DFT results

1. α-cristobalite SiO2(101) with 4.9 single silanols per nm², reaction O-GaMe2* + NH2 → O-GaMe(CH2)* + NH3 (hydrogen abstraction by a radical; following O-H* + GaMe3 → O-GaMe2* + CH4; the grafted Ga is bonded to one O and one OH of the surface), 1.63 nm² cell: r2SCAN+rVV10 (remark: not checked against measurements; a lower path may exist; depends by tenths of an eV on whether the radical is hydrogen-bonded; depends on whether the radical takes a hydrogen bond) activation barrier (from the adsorbed state) 0.65 eV, transition-state energy (relative to the separated reactants) 0.09 eV, reverse barrier (from the adsorbed products) 1.06 eV, overall barrier (largest rise from any state to a later one, desorption included) 0.67 eV